DFT results

Crystal, Space group, System, Method, Computed VBM–CBM gap [eV]
BaZn2AsSb, P4/nmm, "(100) surface, 7.3 Å film", LDA, 0.0
Sc2InAl2N5, "Imm2, #44", -, r²SCAN, 1.8
YAuCuIn, F-43m, "(110) surface, 4.8 Å film", rMS-RPBEl, 0.0
(11-20) AgTlO2 surface, "R-3m, #166", film thickness 12.0 Å, HSE, 0.7
(100) Pd5Sn surface, "C2/m, #12", film thickness 16.5 Å, HSEsol, 0.0
Cs2TaF2Br4, C2/m, "(110) surface, 12.2 Å film", HSE, 0.0
TaRu2Ge, -, "(100)-cut slab, about 8 Å thick, orientation given in the ordered crystal's axes, with osmium in place of the outermost ruthenium", optB88-vdW, 0.0
ZrAu2Al2, P4/nmm, "(100) surface, 4.1 Å film", r2SCAN+SOC, 0.0